DFT results

HISS+SOC gives Ir<sub>2</sub>Ni [Immm] a theoretical band gap of 0.00 eV.
DFT (r2SCAN) gives HfZr<sub>2</sub>AlC<sub>4</sub> [Pmmm] an electron-phonon coupling constant λ of 0.560 and an electrons' mean free path at 300 K of 5.678 nm.
DFT-PBEsol gives MoCu<sub>2</sub>Ag [P4/mmm] a resistivity times mean free path, ρλ (mean over directions) of 9.159 10⁻¹⁶ Ω m², a resistivity times mean free path, ρλ (in the basal plane) of 7.310 10⁻¹⁶ Ω m², a resistivity times mean free path, ρλ (along c) of 18.53 10⁻¹⁶ Ω m², a Poisson's ratio (Hill average) of 0.349, a longitudinal speed of sound in a polycrystal of 5.052 km/s and a transverse speed of sound in a polycrystal of 2.432 km/s.
MACE-MPA-0 (machine-learned potential) predicts that Mg<sub>4</sub>ZrAg [P4/mmm] has an energy of formation of -0.07 eV per atom.
MACE-MPA-0 (machine-learned potential) gives Sr<sub>4</sub>ZnTl [P4/mmm] a bulk modulus of 21 GPa.
HSE06+D3 gives RuO<sub>4</sub> (ruthenium(VIII) oxide) [I-42m] (P = 1.5 GPa) (remark: without LO-TO splitting) a top optical phonon of 1011 cm⁻¹.
hybrid DFT (HSE06) gives Ti<sub>4</sub>GaPb [P-6m2] a volume of 17.4 Å³ per atom.
r2SCAN+SOC gives In<sub>3</sub>GaAs<sub>2</sub>Sb<sub>2</sub> [C2/m] a volume of 24.5 Å³ per atom.